First-principles data

r2SCAN gives the (100) face of orthorhombic GaAlNAs [Pmn2₁, no. 31] (film 8.7 angstroms in thickness) an electron affinity of 3.75 eV.
PBEsol gives La substituting for Ba (14-fold site) in Ba5Au2Bi [Fmmm] (1 in 20) a lattice constant a of 12.49 Å, a lattice constant b of 12.48 Å, a lattice constant c of 15.07 Å, a mean distance from the doped site to its 14 nearest neighbours of 3.707 Å and a change in volume per atom of -1.253 %.
HSE06 predicts that the (101) face of tetragonal V₈Ru [I4/mmm, no. 139] (film 5.6 angstroms in thickness) has a work function of 3.76 eV.
vdW-DF-C09 predicts that orthorhombic Na₂CdBr₂Cl₂ [Cmmm, no. 65] has a volume of 26.0 Å³/atom.
r2SCAN gives BaGaBi [P3m1] a computed band gap of 0.33 eV.
r2SCAN+D3(BJ) predicts that an atomically thin sheet of monoclinic ordered Hf₀.₅Zr₀.₅S₂ [C2/c, no. 15] (1-layer) has a formation energy of -1.81 eV/atom.
LDA predicts that a neutral native In interstitial (Inᵢ) in rhombohedral In₂S (diindium sulfide) [R3̄m, no. 166] (24 atoms/cell) has a density of states within about 0.4 eV of the Fermi level of 0.318 states/eV per atom.
vdW-DF-cx predicts that monoclinic ordered AlP₀.₄As₀.₆ [C2, no. 5] has a computed smallest direct gap of 1.811 eV.
PBEsol predicts that tetragonal Ta₃TiC₄ [I4/mmm, no. 139] has a volume of 10.7 Å³/atom.
r2SCAN+rVV10 predicts that Ni substituting for Fe in hcp Fe [P63/mmc] (1 in 36) has a density of states within about 0.4 eV of the Fermi level of 0.932 states/eV per atom, a spin polarisation near the Fermi level of -71.89 %, a net spin moment of the cell of 96.06 μB and a largest spin moment on one atom of 2.867 μB.
HSE06 predicts that a film with its surfaces parallel to the (101) planes of Mg₂Y₃Sc (~14 Å thick ({301} of the parent tetragonal lattice), outermost Mg replaced by In) has a work function of 3.60 eV.
r2SCAN gives monoclinic CrMnRu₂ [C2/m, no. 12] a net magnetic moment of 1.31 μB/atom.
HSE06 gives Lu on the Ca site (Lu_Ca) in orthorhombic CaZnO₂ [Pnma, no. 62] (1 out of 8) a computed widest gap near the Fermi level of 3.295 eV and a computed gap between filled and empty levels of 0.000 eV.
OFR2 predicts that Si on the Sb site (Si_Sb) (site 1 of 3) in monoclinic Ga₇P₄Sb₃ [Cm, no. 8] (1 out of 9) (remark: doubtful: it includes the strain energy of another functional's geometry) has a substitution energy of 0.13 eV.
r2SCAN gives Se on the O site (Se_O) in tetragonal CuRh₂O₄ [I4₁/amd, no. 141] (1 out of 16) a substitution energy of 2.01 eV.
EV93 gives the (101̄0) face of trigonal MgCd₃Zn₂S₆ [P31m, no. 157] (film 6.0 angstroms in thickness) a computed smallest direct gap of 2.753 eV.
HSE06 predicts that a film with its surfaces parallel to the (001) planes of ErTiGe (roughly 8 Å in thickness, outermost Er sites occupied by La) (remark: doubtful) has a work function of 2.42 eV.
PBEsol predicts that the (11-20) surface of Cr2SbTe6 [P-31m] (14.0 Å film) (remark: not the ground state) has a net magnetic moment of 0.50 μB/atom.
HSE06 gives HfZn3Ga3 [R-3m] a bulk modulus of 81 GPa.
PET-OMat-S (machine-learned potential) gives tetragonal TiAu₈ [I4/mmm, no. 139] a bulk modulus of 132 GPa.
WC gives Mg2NF [Fd-3m] (remark: doubtful: it includes the strain energy of another functional's geometry) a formation energy of -1.77 eV/atom.
HSE06 predicts that orthorhombic Ca₂LaRh [Cmcm, no. 63] has a density of states within about 0.2 eV of the Fermi level of 0.500 states/eV per atom.
r2SCAN gives Au on the Ti site (Au_Ti) in Ti₂AlC MAX phase [P6₃/mmc, no. 194] (1 out of 16) a density of states within about 0.4 eV of the Fermi level of 0.463 states/eV per atom.
r2SCAN predicts that N on the C site (N_C) in monoclinic LiCO₂ [P2₁/c, no. 14] (1 out of 8) has a computed widest gap near the Fermi level of 2.002 eV and a computed gap between filled and empty levels of 1.361 eV.
PBEsol gives Hf on the U site (Hf_U) (18-fold site) in hexagonal U₂Ni₁₂P₇ [P6̄, no. 174] (1 out of 4) (remark: doubtful) a density of states within about 0.4 eV of the Fermi level of 0.906 states/eV per atom, a net spin moment of the cell of 5.44 μB and a largest spin moment on one atom of 1.565 μB.
PBEsol gives monoclinic HfTaW₂Si₄C₈ [Cm, no. 8] a density of states within about 0.4 eV of the Fermi level of 0.330 states/eV per atom and an energy of mixing from HfWSi2C4 and TaWSi2C4 in the P3m1 structure of -1.135 meV/atom.
PBEsol gives the (112̄0) face of rhombohedral HfInSe₂ [R3m, no. 160] (film 3.6 angstroms in thickness) (remark: doubtful) a work function of 4.15 eV.
HSE06 gives Pb on the Pt site (Pb_Pt) in hexagonal Pt₂Si₃ [P6₃/mmc, no. 194] (dopant: Pb, 6.25%) a density of states within about 0.4 eV of the Fermi level of 0.208 states/eV per atom.
PBEsol gives the neutral Ru vacancy (V_Ru) (12-fold site) in hexagonal YRu₆P₄ [P6̄m2, no. 187] (33 atoms/cell) (remark: doubtful: the average over energy may be far from the value at the Fermi level itself, and can even change the other way) a density of states within about 0.4 eV of the Fermi level of 0.506 states/eV per atom.
PBEsol predicts that the neutral O vacancy (V_O) (3-fold site) in rhombohedral MgFeCo₃O₈ [R3̄m, no. 166] (26-atom cell, chemical potentials of the pure elements) has a formation energy of 2.50 eV.
TM predicts that the (100) face of tetragonal MgIrZn₂ [I4̄m2, no. 119] (film 7.5 angstroms in thickness) (remark: doubtful) has a density of states within about 0.2 eV of the Fermi level of 0.560 states/eV per atom.
HSE06 predicts that hexagonal Pt₂Cu [P6₃/mmc, no. 194] has a density of states within about 0.2 eV of the Fermi level of 0.616 states/eV per atom.